a free-standing (001) film of 6 cation layers cut from polar orthorhombic (Pca21) Hf0.5Zr0.5O2, polar axis c, Hf and Zr in alternate planes, with 1 H2O taken up on each face per 26 Å² cell, faces named by its polarization as cut / PBEsol on r2SCAN+rVV10 geometries (remark: not checked against measurements; the film left that phase as it relaxed, and what it became depends on the search; sensitive to the arrangement of H) / vacuum level at the polarization's positive face minus that at its negative face: -0.40 eV
free-standing (111) slab of polar orthorhombic (Pca21) ZrO$_{2}$ with 5 cation layers, polar axis along c, 2 H$_{2}$O adsorbed on each surface per 46 Å² cell / LDA on r2SCAN+rVV10 geometries (remark: not checked against measurements; it may have no barrier to the lower form; sensitive to the arrangement of H; only metastable) / vacuum level at the polarization's positive face minus that at its negative face: -0.92 eV